DFT results

compound; space group; theory; remark; enthalpy of formation [eV per atom]
Re3Co; P63/mmc; PBE; doubtful: it includes the strain energy of another functional's geometry; -0.03